Calculated properties

| Crystal | Symmetry | Functional | Remark | Mean electron mass [m_e] |
|---|---|---|---|---|
| BiSb3STe5 | R3m, no. 160 | SCAN+rVV10 | doubtful: the gap is so narrow that the bands may be inverted | 0.11 |
| SeAs2O6F2 | P-3, no. 147 | BEEF-vdW | - | 0.80 |
| Na4H2O2BrCl | Pm, no. 6 | PBEsol+D3 | - | 0.37 |
| sodium tetraiodoaluminate | I-4, no. 82 | r²SCAN | doubtful | 0.47 |